Computed values

Q: What does PET-OMat-S (machine-learned potential) give for a vanadium atom occupying a Mo lattice site in A15 Mo₃Pt (Pm3̄n, #223) (1/24 substitution)?
A: The substitution energy is -0.37 eV.

Q: What does MACE-MPA-0 (machine-learned potential) give for Rb substituting for K (6-fold site) in K3ReH6 (Fm-3m) (1 in 12)?
A: The substitution energy is 0.26 eV.

Task: estimate the PET-OMAD-S+D3(BJ) (machine-learned potential) result for Zn(Cd) in BeCd₂O₃ (Cmc2₁, #36) (1/16 substitution).
Answer: substitution energy -0.74 eV

Task: estimate the rev-vdW-DF2 result for Mg(Nb) in lithium niobite (LiNbO₂) (1/8 substitution) (remark: doubtful: it includes the strain energy of another functional's geometry).
Answer: substitution energy 1.55 eV

Task: estimate the DFT-PBEsol result for Nb(Te) in a sheet of ZrTeS₄ (1/6 substitution).
Answer: substitution energy -2.64 eV

Task: estimate the SevenNet-l3i5 (machine-learned potential) result for Sr(La) in monoclinic lanthanum tantalate (1/4 substitution).
Answer: substitution energy 3.50 eV

Q: What does DFT-HSE06 give for Si(Ge) (site 2 of 5) in Sn₂Ge₅ (P1̄, #2) (1/20 substitution)?
A: The substitution energy is 0.11 eV.

Task: estimate the BLYP result for Co(Ni) in Ni₂Si₃ (P6₃/mmc, #194) (1/12 substitution) (remark: doubtful: it includes the strain energy of another functional's geometry).
Answer: substitution energy -0.11 eV

Q: What does BEEF-vdW give for Rb(Na) in Na₂RuF₆ (P3̄1m, #162) (1/6 substitution) (remark: doubtful: it includes the strain energy of another functional's geometry)?
A: The substitution energy is 0.40 eV.

Q: What does mBEEF give for Sb(Si) (site 1 of 3) in Co₂MoSi₃ (R3m, #160) (1/12 substitution) (remark: doubtful: it includes the strain energy of another functional's geometry)?
A: The substitution energy is 1.48 eV.

Q: What does vdW-DF-cx give for Cl(C) in TaMo₃CN₃ (P3m1, #156) (1/4 substitution) (remark: doubtful: it includes the strain energy of another functional's geometry)?
A: The substitution energy is 3.00 eV.

Q: What does MACE-MPA-0 (machine-learned potential) give for Zr substituting for Sc (site 3 of 3) in Sc3In2GaN6 (Pm) (1 in 12)?
A: The substitution energy is 0.41 eV.

Q: What does PET-OMat-S (machine-learned potential) give for Ca(Y) in Mg₄LaY (F4̄3m, #216) (1/8 substitution)?
A: The substitution energy is -0.10 eV.

Task: estimate the mBEEF result for Nb(V) in VMoPtNi (Pmmm, #47) (1/8 substitution) (remark: doubtful: it includes the strain energy of another functional's geometry).
Answer: substitution energy 0.13 eV

Q: What does DFT-r2SCAN give for Mn substituting for Au in Au2AgAlTe4 (I-42m) (1 in 8)?
A: The substitution energy is -1.20 eV.

Q: What does r2SCAN+SOC give for Ag(Zn) in La₃Zn₂Ga (P4/mmm, #123) (1/8 substitution)?
A: The substitution energy is 0.12 eV.

Task: estimate the DFT-r2SCAN result for Ge substituting for Bi in La3BiO (R-3m) (1 in 7).
Answer: substitution energy 0.44 eV

Task: estimate the r2SCAN+SOC result for Au substituting for Zn (site 2 of 3) in CaSc2Zn9 (C2/m) (1 in 27) (remark: doubtful: it includes the strain energy of another functional's geometry).
Answer: substitution energy -0.59 eV

Task: estimate the DFT-r2SCAN result for Rb(Na) in NaSeAsS (Cc, #9) (1/8 substitution).
Answer: substitution energy 0.17 eV

Task: estimate the PET-MAD-S 1.6 (machine-learned potential) result for Sn substituting for Al in Zr5AlC2 (P-6m2) (1 in 4).
Answer: substitution energy -0.72 eV

Task: estimate the DFT-r2SCAN result for Gd(Y) in YCu₂O₄ (I4₁/a, #88) (1/4 substitution).
Answer: substitution energy 0.36 eV

Q: What does r2SCAN+rVV10 give for Zr(Ti) in titanium diboride (P3̄m1, #164) (1/18 substitution)?
A: The substitution energy is 0.70 eV.

Task: estimate the SevenNet-0 (machine-learned potential) result for Ir substituting for Cd in Cu2CdSnTe4 (I-42m) (1 in 4).
Answer: substitution energy 1.17 eV

Task: estimate the TM result for Be(Ru) in ruthenium diboride (Pmmn, #59) (1/8 substitution) (remark: doubtful: it includes the strain energy of another functional's geometry).
Answer: substitution energy 2.27 eV

Q: What does r2SCAN+D3(BJ) give for As(Se) (site 2 of 4) in NbMo₃Se₈ (P6̄m2, #187) (1/24 substitution)?
A: The substitution energy is 1.56 eV.

Task: estimate the DFT-PBEsol result for Li(Pd) in ordered NbPd₂In₀.₅Ga₀.₅ (Pmmm, #47) (1/16 substitution).
Answer: substitution energy 0.90 eV

Q: What does DFT-r2SCAN give for P(Si) in Na₄MgSi₂Se₆ (C2, #5) (1/4 substitution)?
A: The substitution energy is 2.05 eV.

Task: estimate the DFT-HSE06 result for N(O) (site 1 of 4) in La₃ScO₆ (Cmc2₁, #36) (1/24 substitution).
Answer: substitution energy 5.70 eV

Q: What does DFT-HSE06 give for N(O) (6-fold site) in Ba₂SrRuO₆ (I4/m, #87) (1/24 substitution) (remark: not the ground state)?
A: The substitution energy is 3.73 eV.

Q: What does DFT-r2SCAN give for Rh substituting for Co (6-fold site) in Co2Al5 (P63/mmc) (1 in 8)?
A: The substitution energy is -0.93 eV.

Task: estimate the r2SCAN+rVV10+SOC result for Zr substituting for Cd in CdSe (Fm-3m) (1 in 27).
Answer: substitution energy -2.14 eV

Task: estimate the DFT-HSE06 result for Bi(Pd) in SrPdPt₂O₆ (Cmmm, #65) (1/4 substitution) (remark: doubtful: it includes the strain energy of another functional's geometry).
Answer: substitution energy 0.97 eV